DFT results

BaSi2O5 (C2/c), (001) slab, a half-occupied layer of Ba termination above O by r²SCAN → filled surface states above valence top 0.39 eV, empty surface states below conduction bottom 0.97 eV, tensile surface stress averaged over directions -0.3 N/m
ordered MgTe0.2Se0.8 (I-4m2), (100) slab, Mg5TeSe4 termination above Mg5TeSe4 by r2SCAN+rVV10 → filled surface states above valence top 0.20 eV, tensile surface stress averaged over directions 0.1 N/m
GdTa3O9 (P2_1/m), (10-1) slab, Gd termination above 2 O by r²SCAN → filled surface states above valence top 0.45 eV, tensile surface stress averaged over directions 1.3 N/m
BaSbO2Cl (Cmcm), (130) surface, ending in Cl over SbO2 by r²SCAN → filled surface states above valence top 0.16 eV, tensile surface stress averaged over directions 0.4 N/m
T-YNbO4, (112) slab, O termination above 2 O by r²SCAN → filled surface states above valence top 0.31 eV, tensile surface stress averaged over directions 1.2 N/m
double perovskite Sr2NdBiO6, (11-3) slab, 3 O termination above O by r²SCAN (remark: 4f levels left out) → filled surface states above valence top 0.56 eV, empty surface states below conduction bottom 0.34 eV, tensile surface stress averaged over directions 0.4 N/m
YCrO4F (C2/m), (100) surface, ending in O over F and Cr by r²SCAN → filled surface states above valence top 0.31 eV, tensile surface stress averaged over directions 1.0 N/m
perovskite GdGaO3, (001) slab, O termination above 2 O and Gd by r²SCAN → filled surface states above valence top 0.15 eV, empty surface states below conduction bottom 1.43 eV, tensile surface stress averaged over directions 4.0 N/m